Calculated properties

r²SCAN+U gives lanthanum molybdenum oxide (La7Mo7O30) (space group No. 148) a crystallographic density Dx of 6.09 g/cm^3 and an energy relative to the most stable decomposition products of 1 meV per atom.
r²SCAN gives Ni2GaGe (space group Fm-3m) a crystallographic density Dx of 8.86 g/cm^3, an energy relative to the most stable decomposition products of 162 meV per atom, a cohesive energy of the solid of 4.18 eV per atom and an electronic DOS g(EF) of 0.34 per eV per atom.
r²SCAN+rVV10 gives DyTcB2 (space group Pnma) a crystallographic density Dx of 9.36 g/cm^3, an energy relative to the most stable decomposition products of -41 meV per atom and an electronic DOS g(EF) of 0.10 per eV per atom.
r²SCAN predicts that scandium tin sulfide (Sc2SnS5) (space group No. 44) has a crystallographic density Dx of 3.31 g/cm^3 and a cohesive energy of the solid of 4.77 eV per atom.
r²SCAN predicts that YSAG (Al3Sc2Y3O12) has a crystallographic density Dx of 4.46 g/cm^3, an energy relative to the most stable decomposition products of -14 meV per atom and a cohesive energy of the solid of 6.97 eV per atom.
r²SCAN+D4 gives bismuth scandium aluminum telluride (BiScAlTe3) (space group No. 164) a crystallographic density Dx of 5.54 g/cm^3 and an energy relative to the most stable decomposition products of 44 meV per atom.
r²SCAN gives vanadium boride (VB3) (space group No. 12) a crystallographic density Dx of 4.49 g/cm^3, an energy relative to the most stable decomposition products of 35 meV per atom, a cohesive energy of the solid of 6.36 eV per atom and an electronic DOS g(EF) of 0.18 per eV per atom.
r²SCAN+D4 predicts that AgSbTe3 (space group No. 166) has a crystallographic density Dx of 7.00 g/cm^3, an energy relative to the most stable decomposition products of 29 meV per atom and an electronic DOS g(EF) of 0.41 per eV per atom.
r²SCAN predicts that ruthenium iridium oxide (RuIr2O6) (space group No. 136) has a crystallographic density Dx of 10.16 g/cm^3, an energy relative to the most stable decomposition products of -2 meV per atom, a cohesive energy of the solid of 5.22 eV per atom and an electronic DOS g(EF) of 0.36 per eV per atom.
r²SCAN+rVV10 predicts that lithium iridium fluoride (Li5Ir4F) (space group No. 166) has a crystallographic density Dx of 11.37 g/cm^3, an energy relative to the most stable decomposition products of 31 meV per atom, a cohesive energy of the solid of 4.73 eV per atom and an electronic DOS g(EF) of 0.47 per eV per atom.
r²SCAN+rVV10 gives BeB23As23Te (space group No. 156) a crystallographic density Dx of 5.25 g/cm^3, an energy relative to the most stable decomposition products of 53 meV per atom and a cohesive energy of the solid of 4.70 eV per atom.
r²SCAN gives CoNaGe2O6 (space group No. 8) a crystallographic density Dx of 4.53 g/cm^3, an energy relative to the most stable decomposition products of 13 meV per atom and a cohesive energy of the solid of 4.79 eV per atom.